First-principles data

| Formula | System | Functional | Remark | Result |
|---|---|---|---|---|
| amorphous SiO2 with 4.1 OH/nm² | reaction O-H* + HfCl4 → O-HfCl3* + HCl at a full inhibitor layer of benzotriazole (bound by benzotriazole + OH* → C6H4N3* + H2O; 2.1 per nm²), less one molecule per cell,, 1.45 nm² supercell | r²SCAN+rVV10 | one patch of a glass that a learned potential made; the reference layer relaxed to a lower form; the slab has a lower form | H–Cl distance between the reacting atoms in the transition state 1.38 angstrom; Hf–O distance between the reacting atoms in the transition state 2.04 angstrom; O–H distance between the reacting atoms in the transition state 1.49 angstrom; Hf–Cl distance between the reacting atoms in the transition state 2.79 angstrom |
| amorphous Al2O3 with 7.2 OH per nm² | reaction O-H* + MoO2Cl2 → O-MoO2Cl* + HCl at a full inhibitor layer of ethanol (bound by EtOH + OH* → C2H5O* + H2O; 5.4 per nm²), 1.11 nm² cell | r²SCAN+rVV10 | one patch of a glass that a learned potential made; the slab has a lower form | H–Cl distance between the reacting atoms in the transition state 1.45 angstrom; Mo–O distance between the reacting atoms in the transition state 2.19 angstrom; O–H distance between the reacting atoms in the transition state 1.35 angstrom; Mo–Cl distance between the reacting atoms in the transition state 3.08 angstrom |